Si<sub>3</sub>GeN<sub>4</sub>SeO (P1), -0.75% (100) biaxial strain
functional: PBE+D3(BJ)
remark: doubtful
m<sub>h</sub>* (harmonic average over directions): 2.957 m0

PbMg<sub>5</sub>S<sub>3</sub>Se<sub>3</sub> (Cm), external pressure of 4 GPa
functional: DFT-PBEsol
remark: doubtful
m<sub>h</sub>* (harmonic average over directions): 1.063 m0

GaSbS<sub>3</sub> (C2/m)
functional: PBE+D3(BJ)
remark: doubtful
m<sub>h</sub>* (harmonic average over directions): 0.703 m0

MgCdZn<sub>2</sub>S<sub>4</sub> (Pm)
functional: DFT-PBE
m<sub>h</sub>* (harmonic average over directions): 0.485 m0

Cs<sub>3</sub>HI<sub>2</sub> (P4/mmm)
functional: r2SCAN+D3(BJ)
m<sub>h</sub>* (harmonic average over directions): 2.320 m0

CdZnSe2 (P-4m2), +1% biaxial strain in the (001) plane
functional: DFT (LDA)
m<sub>h</sub>* (harmonic average over directions): 0.134 m0

BiIn<sub>3</sub>O<sub>6</sub> (R3)
functional: PW91
m<sub>h</sub>* (harmonic average over directions): 2.526 m0

Cs3KRb2Cl3Br3 (Cmm2)
functional: DFT-PBE
remark: doubtful
m<sub>h</sub>* (harmonic average over directions): 1.678 m0